Within scalar-relativistic ωB97M-V, an isolated B⁰–Xe⁰ atom pair (lowest electronic state found, relative to the separate atoms) (remark: not checked against measurements) is found to have an interaction energy (0.15 Å apart) of 8900.3 eV, an interaction energy (0.2 Å apart) of 5203.1 eV, an interaction energy (0.25 Å apart) of 3249.1 eV, an interaction energy (0.3 Å apart) of 2146.1 eV, an interaction energy (0.35 Å apart) of 1496.2 eV and an interaction energy (0.4 Å apart) of 1088.7 eV.